Calculated properties

Calculations on BAl<sub>2</sub>As<sub>2</sub>Sb (Cm, monoclinic) with MACE-MPA-0+D3(BJ) (machine-learned potential) yield a Hill-averaged shear modulus G<sub>H</sub> of 30.54 GPa and a Young's modulus (Voigt–Reuss–Hill average) of 81.40 GPa.
With DFT (PBE), we obtain for MnNiF<sub>4</sub> (Cmmm, orthorhombic) (remark: doubtful) a harmonic mean of the directional hole effective masses of 3.063 m_0.
Calculations on Co (Fm-3m) with DFT (PBEsol) yield an incompressibility of 244 GPa. In experiments on it, the bulk modulus is 187 GPa (fcc).
With HSE06@PBE, we obtain for Ga<sub>5</sub>AsSb<sub>4</sub> (I-4, tetragonal) a computed min. direct gap of 0.751 eV. Experiment gives GaAs0.2Sb0.8 (alloy, F-43m) a band gap of 0.68 eV (polycrystal, 300 K, optical).